Computed values

1. SrPt2Si2 (#139): r²SCAN mass per unit volume 9.55 g/cm^3, formation energy with respect to competing phases 90 meV per atom, atomization energy per atom 5.41 eV per atom, Fermi-level density of states 0.47 per eV per atom
2. HgScSI (Pmmn): r²SCAN+D4 net magnetic moment μ 0.00 μ_B/atom
3. KP3S2 (#11): LDA absorption length at 30.4 nm (TDDFT) 122.2 nm, absorption length at 58.4 nm (TDDFT) 19.6 nm, TD-DFT reflectivity R at λ = 30.4 nm 0.29 %, TD-DFT reflectivity R at λ = 58.4 nm 5.0 %, ratio of the absorption depth at 30.4 nm to that at 58.4 nm 6.2
4. NiGa2Se2 (R3m): r²SCAN ΔHf -0.38 eV per atom